Crystal & Symmetry & Method & Mixing enthalpy with respect to P42/mnm LiO and P42/mnm NaO [meV/atom] \\
\hline
orthorhombic ordered Na₀.₁₂₅Li₀.₈₇₅O & Imm2, #44 & HSE06 & 16.84 \\
orthorhombic ordered Na₀.₇₅Li₀.₂₅O & Amm2, #38 & r2SCAN & 24.74 \\